Compound & Symmetry & System & Functional & Remark & Result \\
\hline
β-silicon carbide & - & C-site N adjacent to C on the Si site (N_C–C_Si), most stable configuration of each charge state & HSE & not checked against measurements & relaxation volume (charge 0) -7.8 Å³; slope of the formation energy with tensile biaxial strain in the (001) plane (charge 0) 150 meV/%; slope of the formation energy with tensile strain under uniaxial stress along [110] (charge 0, minimum over orientations) -8 meV/%; slope of the formation energy with tensile strain under uniaxial stress along [110] (charge 0, maximum over orientations) 167 meV/% \\
diamond cubic Si & Fd-3m & In on Si's site next to Pt on Si's site, in its lowest form at each charge & HSE & - & relaxation volume (charge +1, Fermi level at the valence band top) 10.3 Å³; relaxation volume (charge +1, Fermi level at the conduction band bottom) 7.5 Å³; slope of the formation energy with tensile biaxial strain in the (001) plane (charge +1, Fermi level at the valence band top) -79 meV/%; slope of the formation energy with tensile strain under uniaxial stress along [110] (charge +1, Fermi level at the valence band top, minimum over orientations) -45 meV/%; slope of the formation energy with tensile strain under uniaxial stress along [110] (charge +1, Fermi level at the valence band top, maximum over orientations) -29 meV/% \\
beta-gallium oxide & C2/m, #12 & Ga-site Zn adjacent to Ga-site Zn (Zn_Ga–Zn_Ga), most stable configuration of each charge state & HSE & the pair may not be bound; not checked against measurements & relaxation volume (charge -2, Fermi level at the valence band top) 6.5 Å³; relaxation volume (charge -2, Fermi level at the conduction band bottom) -8.4 Å³; slope of the formation energy with tensile biaxial strain in the (001) plane (charge -2, Fermi level at the valence band top) -92 meV/%; slope of the formation energy with tensile strain under uniaxial stress along [100] (charge -2, Fermi level at the valence band top) -22 meV/% \\
cubic Y2O3 & Ia-3 & Ga on Y's site next to a vacancy of Y, in the lowest form on its migration path & HSE & a rival form or path lies close; not checked against measurements & relaxation volume (charge -3, Fermi level at the valence band top) 7.9 Å³; relaxation volume (charge -3, Fermi level at the conduction band bottom) -6.0 Å³ \\